We ran band alignment in G0W0 (on r2SCAN's bands) on Ba2K2O3 (0001) in R-3m and found that its ionisation energy by G0W0 at the most stable face is 2.51 eV and its electron affinity by G0W0 is -1.76 eV.
When NiCo2Si in F-43m is calculated with r2SCAN, the bulk modulus is 217 GPa.
We ran r2SCAN, against HSE06's band edges on a N_O center in Ga2MgO4 in P4_122 and found that its defect's donor level, below the conduction-band bottom is 3.47 eV, its defect's acceptor level, above the valence-band top is 2.54 eV and its depth of N's deepest level is 2.21 eV.
We ran derived from HSE06, and from the study of doping limits (r2SCAN+rVV10, against HSE06's band edges) on InSmSrSeS3 in Pnma and found that its span between the two doping limits is 1.15 eV.
When TaHS2 in P-62c is calculated with r2SCAN+rVV10, the calculated least direct gap is 2.40 eV.
We ran r2SCAN+D4 on Te3S2O15 in P-1 and found that its density is 4.61 g/cm³ and its energy above competing phases is 43 meV/atom.
We ran r2SCAN+rVV10 on SnMgCs2Se2S2 (110) in P-42_1m and found that its ionization energy is 3.6 eV.
When ordered In0.5Ga0.5Te in C2/c is calculated with DD-RSH-CAM, the calculated band gap by DD-RSH-CAM is 1.15 eV.
We ran r2SCAN on a H_i center in ZrCr4N5 in R-3m and found that its binding energy of one added H atom is -2.16 eV, its volume that one added H atom takes up is 3.4 Å³ and its change of the cell's net moment with one H atom added is 0.39 μB.
When ZnRuBa4 in R-3m is calculated with r2SCAN, the density is 5.00 g/cm³, the cohesive energy is 2.51 eV/atom and the states at Fermi level is 0.51 per eV per atom.
When Al2GeTe (102) in I-42d is calculated with r2SCAN+rVV10, the surface energy is 0.8 J/m2.
We ran r2SCAN+rVV10 on Cr2KTe4 in P2_1/m (remark: the magnetic order is undecided) and found that its largest atomic moment is 3.06 μB, its magnetisation is 0.30 T, its size of the spin polarisation at Fermi level is 41 % and its lead of parallel spins over the best other order is 0.0 meV per magnetic atom.
We ran HSE06 on Ag2SiTe3 in Cc and found that its calculated least direct gap is 1.00 eV and its calculated band gap with spin-orbit coupling is 0.83 eV.
We ran r2SCAN on YScGe3 in P63/mmc and found that its shear modulus is 31 GPa and its Young's modulus is 82 GPa.
When VTi4GaO12 in Pmma is calculated with r2SCAN+rVV10, the volume is 10 Å³/atom.
We ran r2SCAN on Cr3MnO6 in P2_1 and found that its shear modulus is 98 GPa and its Young's modulus is 257 GPa.
When CuErO2 in P6_3/mmc is calculated with HSE06, the density is 7.32 g/cm³ and the energy above competing phases is -11 meV/atom.
We ran r2SCAN+rVV10 on TlTaWMoSe6 in P-6 and found that its volume is 25 Å³/atom.
We ran HSE06 on Cu2BiTbO2S2 in P4mm and found that its formation energy is -1.5 eV/atom.
We ran r2SCAN, against HSE06's band edges on a Be_Al center in AlNdO3 perovskite in R-3c (remark: 4f levels left out) and found that its dopant acceptor level above the valence-band top is 0.95 eV and its defect's deepest level, from the nearer band edge is 0.95 eV.
When MnLuSm2O6 in P2_1/c is calculated with r2SCAN+U, the formation energy is -3.4 eV/atom.
When Cd2Sb2O7 in Fd-3m is calculated with r2SCAN, the volume is 12 Å³/atom.
We ran r2SCAN+U on Mo2WCuCsO10 (100) in P2_1/m (on: cation) and found that its adsorption energy of CO on a metal or metalloid ion is -0.96 eV, its adsorption energy of H2O on a metal or metalloid ion is -0.42 eV and its adsorption energy of CO on a metal or metalloid ion less that of H2O is -0.53 eV.
When V2Ni3O8 in P4_332 (species: O2) is calculated with HSE06, the energy to give off O2 is 3.65 eV per molecule and the mass that the first step gives off as O2 is 6.6 %.
We ran PBEsol on L21 AlCuAu2 and found that its density is 13.51 g/cm³, its energy above competing phases is -7 meV/atom and its states at Fermi level is 0.26 per eV per atom.
We ran r2SCAN on Ti2CaO4 in Cmcm and found that its formation energy is -3.2 eV/atom.
We ran r2SCAN on YAlO3 in P63cm and found that its density is 4.67 g/cm³, its energy above competing phases is 97 meV/atom and its cohesive energy is 6.79 eV/atom. When YAlO3 (orthorhombic, Pnma) is measured, the density is 5.35 g/cm³ (single crystal, undoped).
When Ba2PO4Br (010) in Pbcm is calculated with band alignment in G0W0 (on r2SCAN's bands), the ionisation energy by G0W0 at the most stable face is 8.07 eV and the electron affinity by G0W0 at the most stable face is 0.94 eV.
We ran r2SCAN on Sn2NiGd in Pnma and found that its calculated band gap is 0.0 eV.
When CdMg2S3 (310) in Cmc2_1 is calculated with r2SCAN, the surface energy is 0.6 J/m2.
When inverse trirutile WCr2O6 in P4_2/mnm (u: Cr 2.5) is calculated with r2SCAN+U with 2.5 eV on Cr, the overpotential of oxygen evolution is 0.39 V, the free energy of the step from OH to O is 1.62 eV and the free energy of adsorbed OH is 1.37 eV.
We ran r2SCAN on ZnBiO2Cl (102) in P4mm (remark: may be polar) and found that its surface energy is 0.7 J/m2.